DFT results

Hf2TiC3 (P-3m1), temperature: 2000, phases: crystal
functional: r2SCAN meta-GGA
crystal volume V at T = 2000 K from ab initio MD: 12.33 Å3/atom